First-principles data

At the r²SCAN+rVV10//rev-vdW-DF2 level, the elementary step Si3H8* → SiH3SiH2* + SiH3* on the Co/Si termination of CoSi(100) in the presence of 13.7 preadsorbed Si atoms/nm² (1.17 nm² cell) (remark: not checked against measurements; the slab's lower magnetic state isn't used) shows a reaction energy relative to isolated adsorbed species, without coadsorbate interactions of -1.28 eV. According to HSE06, a pair made of Li incorporated on the Al sublattice and Ge incorporated on the Al sublattice in w-AlN (charge 0, spin 1/2, about Cs symmetry, nucleus: N with 3 Al at 1.89 Å and 1 Li at 2.33 Å, with the most spin) has a ¹⁴N Fermi contact hyperfine constant of 21.5 MHz, a dipolar hyperfine coupling T of ¹⁴N (A∥ = A_iso + 2T) of 35.0 MHz, an e²Qq/h (¹⁴N) of 5.47 MHz, a nuclear quadrupole coupling asymmetry η of 0.00, a net unpaired spin inside the atomic Voronoi polyhedron of 0.748 electrons and a s-orbital spin population in the atom's PAW sphere of 0.017 electrons. According to r²SCAN, an O atom (bonded to 3 In and 1 Ga; 3.71 Å from the defect) (the lower in shift of 2 such) at interstitial H (charge -1; as a hydroxyl; nearest metals Ga at 2.3 Å, In at 2.6 Å, In at 2.8 Å, Ga at 3.0 Å and In at 3.3 Å) in non-crystalline In-Ga oxide of metal composition In:Ga = 3:1 (remark: not checked against measurements; a learned potential made the glass; the structure isn't a minimum in HSE06; it may ionize in a larger cell; metals trap two of the electrons, and in HSE06 such forms are almost never as stable as charge +1; includes a lasting rearrangement of the glass; without the cell's charged background, about 0.2 eV higher per unit of positive charge; with the core hole its sign may differ) has an initial-state O 1s binding energy relative to the average for oxygen in the defect-free film of 0.23 eV and an initial-state contribution to the O 1s binding energy shift, referenced to the same atom with no defect present of 0.01 eV. According to r²SCAN+rVV10, the reaction O-H* + O-Cu(dmap)* → (O)2Cu* + Hdmap (later ligand exchange; following O-H* + Cu(dmap)2 → O-Cu(dmap)* + Hdmap; the grafted Cu is bonded to one O of the surface; dmap = 1-dimethylamino-2-propoxo) on OH-terminated amorphous SiO2 (4.1 OH/nm²) (1.45 nm² cell) (remark: one patch of a glass that a learned potential made) has a d(H–O) at the TS (bond formed) of 1.28 angstrom, a d(Cu–O) at the TS (bond formed) of 2.11 angstrom, a transition-state interatomic distance of the O–H bond broken in the reaction of 1.15 angstrom, a transition-state interatomic distance of the Cu–O bond broken in the reaction of 1.89 angstrom, a transition-state interatomic distance of the Cu–N bond broken in the reaction of 2.02 angstrom and a minimum possible magnitude of the imaginary frequency at the saddle point of 754 cm-1. At the DD-PBE0 on HSE06 geometries level, Au on Hf's site in HfZrO4 (space group Pc) (polar orthorhombic phase, Hf and Zr in alternate (001) planes, charge -2, spin 1/2, about C1 symmetry, nucleus: Au with 4 O at 2.09 to 2.24 Å, part of the defect and with the most spin) shows a net unpaired spin inside the atomic Voronoi polyhedron of 0.554 electrons. At the harmonic transition-state theory on optB88-vdW//rev-vdW-DF2 level, the reaction Co(CO)3(NO)* → Co(CO)3* + NO* on Si-terminated CoSi2(111) precovered with 5.4 Co per nm² (1.12 nm² cell) (remark: the same calculation in rev-vdW-DF2 missed its lab check on clean surfaces' barriers; may be too fast, as any rise to the separated fragments isn't counted) shows a log10 of the reactive sticking coefficient at 300 °C of 0.0. According to binary-encounter-Bethe (BEB) theory on Hartree-Fock orbitals with an ωB97M-V threshold, gaseous BCl2(OEt) (name: dichloro(ethoxy)borane) (remark: this method missed its lab check) has a peak total electron-impact ionisation cross-section of 13.9 Å². According to HSE06, Mg incorporated on the Sc sublattice in C-type Sc2O3 (on the Sc site with 6 O neighbours at a mean 2.12 Å, net spin 1 μB at charge 0 and 0 μB at charge -1, in a metastable form at charge 0) (remark: the same atoms are lower as another defect; from an extrapolated curve; such barriers missed their lab check, and real ones can be far lower) has a classical hole trapping barrier from configuration-coordinate potential energy curves, defect charge -1 before capture of 0.06 eV and a ΔEb for h⁺ capture (Marcus), initial charge state -1 of 0.09 eV. According to HISS, an O-vacancy–F complex near the SiO2/Si0.5Ge0.5(001) interface (Si0.5Ge0.5 strained to Si) (0.3 Å into the Si0.5Ge0.5 from interface 1) (remark: one site in one model; not checked against measurements) has a detachment energy of fluorine as a free atom, with the charge state staying at 0 of 4.37 eV, a fluorine binding energy referenced to the free atom (Fermi energy at the Si0.5Ge0.5 valence-band maximum, positive if favourable) of 5.05 eV, a binding energy with respect to free atomic fluorine for a mid-gap Fermi level in Si0.5Ge0.5 (positive means favourable) of 4.56 eV and an E_bind(F) (isolated-atom reference, exothermic positive, EF = E_CBM of Si0.5Ge0.5) of 4.61 eV. At the HISS level, one H sitting in an O vacancy of amorphous In-Si oxide having In:Si = 5:1 (remark: a learned potential made the glass; not checked against measurements; in r2SCAN it would probably ionise first at some sites) shows a site-to-site standard deviation of the minimum single-hop barrier from metal-bound H to a hydroxyl, q = +1 of 0.58 eV and a standard deviation of the minimum single-jump activation energy across sites (H hopping among metals, charge +1) of 0.57 eV. At the rev-vdW-DF2 level, SiHCl3* → SiHCl2* + Cl* on NiSi2(111), Si-terminated, 5.2 CH2CHCH2 nm⁻² precoverage (1.15 nm² cell) (remark: this method missed its lab check on clean surfaces' barriers; the surface itself rearranges; the layer has a lower arrangement that the search missed; the search may have missed a lower arrangement of the layer; the barrier may be too low, as DFT didn't follow the whole path) shows a reaction barrier measured from the adsorbed reactant of 2.12 eV and an Ea of the reverse step, with the products adsorbed apart as the reference of 1.98 eV. According to DD-r²SCAN, a pair made of a missing Ga atom and S incorporated on the O sublattice in beta-Ga2O3 (on the Ga site with 4 O neighbours at a mean 1.84 Å and the O site with 3 Ga neighbours at a mean 1.87 Å, net spin 0 μB at charge +3 and 1 μB at charge +2) (remark: it has rearranged away from the named sites; the same atoms are lower as another defect; one charge is never the lowest (negative U)) has a ΔQ (+3/+2) of 5.80 amu^½ Å and a maximum ionic displacement between the +3 and +2 charge states of 0.61 angstrom.